First-principles data

According to PBEsol+SOC, Ho1 Na1 S2 (R$\bar{3}$m, No. 166) (remark: not the ground state) has a calculated energy band gap of 0.00 eV.

At the PBEsol level, TaNb4N5 (R-3m) (at 6 GPa) shows a DOS within ~0.2 eV of E$_{F}$ of 0.448 states/eV per atom.

At the SevenNet-l3i5 (machine-learned potential) level, Cl3 K1 Ni1 (Pm$\bar{3}$m, No. 221) (remark: not the ground state; without LO-TO splitting) shows a highest-frequency Γ mode without LO–TO splitting of 185 cm^-1.

According to r2SCAN+rVV10, Ni1 V1 (Pm$\bar{3}$m, No. 221) has a formation energy of -0.05 eV atom⁻¹.

At the WC level, Co2 W1 Zn1 (P4/mmm, No. 123) shows an elastic-constant Debye temperature T$_{D}$ of 436.2 K.

At the r2SCAN50 level, Al8 As4 Ga1 In1 P6 (Pm, No. 6) ((001) biaxial strain, ε = -1.5%) shows a calculated smallest direct gap of 4.073 eV.

According to LDA, Al2 C2 Cr1 Ta3 (P3m1, No. 156) (under biaxial strain of +3% in the (0001) plane, other dimensions fixed) has a DOS within ~0.2 eV of E$_{F}$ of 0.476 states/eV per atom, a ΔE vs. the undeformed cell of 33.11 meV/atom and a mean in-plane stress σ$_{∥}$ (positive = tensile) of 12.35 GPa.

According to GFN1-xTB (tight binding), ordered Ge$_{0.75}$Si$_{0.25}$ (P2$_{1}$/m, No. 11) (under biaxial strain of +2% in the (001) plane, other dimensions fixed) (remark: without LO-TO splitting) has a highest-frequency Γ mode without LO–TO splitting of 383 cm^-1.

According to WC, Cr1 Hf1 N3 V1 (P3m1, No. 156) has a DOS within ~0.2 eV of E$_{F}$ of 0.452 states/eV per atom, a spin polarization near E$_{F}$ of -4.14 % and a highest spin magnetic moment among all atomic sites of 2.015 μB.

At the rev-vdW-DF2 level, Mg1 O6 Sn2 Zn3 (P4mm, No. 99) shows a volume per atom of 15.6 Å3/atom.

According to r2SCAN, Ba1 Ir1 La2 (R$\bar{3}$m, No. 166) ((0001) biaxial strain, ε = +1%) has a length of lattice vector a of 4.335 Å, a unit cell dimension c of 30.95 Å, a mass density of 6.008 g/cm³, an average nearest-neighbour interatomic distance of 3.252 Å, a minimum distance from Ir to its nearest neighbors of 2.891 Å and a longest center-to-vertex distance in the Ir coordination polyhedron of 2.891 Å.

At the PET-OMat-S (machine-learned potential) level, Al1 C4 Cs2 Ga1 O12 (P$\bar{1}$, No. 2) (under uniaxial strain of +2% in the [100] direction) shows a volume per atom of 14.0 Å3/atom.

According to HSE12, Ge2 La1 Pd1 Pt1 (I$\bar{4}$m2, No. 119) has a calculated energy band gap of 0.00 eV.

At the PBEsol level, stannite CuMn$_{2}$InSe$_{4}$ (under uniaxial strain of -1% in the [110] direction) shows a volume per atom of 23.4 Å3/atom.

According to RPA@r2SCAN, H1 Na1 S1 (P2$_{1}$/m, No. 11) (remark: doubtful: it includes the strain energy of another functional's geometry) has a formation energy of -0.89 eV atom⁻¹. As measured, H1 Na1 S1 (R-3m) has a formation enthalpy of -56.3 kcal/mol.

At the rev-vdW-DF2 level, O5 Pd1 S2 (C2/c, No. 15) shows a length of lattice vector a of 11.59 Å, a lattice constant b of 6.278 Å, a unit cell dimension c of 6.382 Å, a mass density of 3.584 g/cm³, an average nearest-neighbour interatomic distance of 1.604 Å and a β (conventional cell) of 90.24 deg.

At the r2SCAN+D3(BJ) level, As1 Li1 O2 (P4/nmm, No. 129) shows a volume per atom of 10.9 Å3/atom.

At the r2SCAN level, ordered Hf$_{0.75}$Zr$_{0.25}$Se$_{2}$ (Pmmm, No. 47) shows a volume per atom of 23.3 Å3/atom.

At the r2SCAN level, Ag1 Al1 O2 (R$\bar{3}$m, No. 166) (in the AgGaO$_{2}$ lattice) shows an average nearest-neighbour interatomic distance of 2.017 Å and an average nearest-neighbor distance at the 6-coordinate Al site of 1.970 Å.

According to PBEsol, Cu1 Ru1 Zn2 (Pm$\bar{3}$m, No. 221) has a volume per atom of 12.8 Å3/atom.

At the PET-MAD-S 1.6 (machine-learned potential) level, Al5N2As2Sb (Cm) shows a volume per atom of 17.3 Å3/atom.

At the optPBE-vdW level, Cu1 Hg2 Mg2 S8 Zn3 (Pm, No. 6) (remark: doubtful: it includes the strain energy of another functional's geometry) shows a formation energy of -0.77 eV atom⁻¹.

According to PET-OMat-S (machine-learned potential), MgY2Pd3 (P4/mmm) has a compression modulus of 86 GPa.

According to HSE06+D3(BJ), WSBr4 (P-1) has a calculated smallest direct gap of 2.252 eV and a median photon energy of the optical transitions of 5.184 eV.

At the LDA level, Ba4Ta2O9 (P63/m) (remark: doubtful) shows a conduction-band effective mass of 0.64 m_0.

According to TASK, Co1 Ir1 Mg1 Zr1 (F$\bar{4}$3m, No. 216) has a DOS within ~0.4 eV of E$_{F}$ of 0.389 states/eV per atom.

At the PBEsol level, Al3 S1 Se2 (C2/m, No. 12) (C2/m-ordered) shows a volume per atom of 18.7 Å3/atom.

According to TM, Pd2 Rh3 (R$\bar{3}$m, No. 166) has a DOS within ~0.2 eV of E$_{F}$ of 1.500 states/eV per atom.

According to HSE06, B2 Ca1 Se4 (Cccm, No. 66) (remark: doubtful: it includes the strain energy of another functional's geometry) has a formation energy of -0.75 eV atom⁻¹.

At the MN15 level, SrAs2Se3S (P1) (P1 order with 41% unlike pairs) shows a calculated energy band gap of 3.20 eV.

At the rev-vdW-DF2 level, Nb1 O3 (P2$_{1}$/m, No. 11) shows a DOS within ~0.4 eV of E$_{F}$ of 0.116 states/eV per atom.

According to MACE-MPA-0 (machine-learned potential), C6 Hf3 Si2 W1 (P3m1, No. 156) has a volume per atom of 13.6 Å3/atom.